DFT results

low-cristobalite SiO2(101) (single-silanol coverage: 4.9 nm⁻²), band of the O-H stretch of hydrogen-bonded OH bonded to Si (2 modes per cell) at the reacting site before the step Hf-O-H* + SiH(NMe2)3 → Hf-O-SiH(NMe2)2* + HNMe2 (earlier: HfCl4 binds at O-H and loses Cl as HCl, then H2O replaces the grafted group's Cl with OH, releasing HCl (three times)), simulation cell of 1.6 nm² by DFT (PBEsol) (remark: not checked against measurements; rough, from few k-points) -> in-plane IR intensity per cell (x + y) 3400 km/mol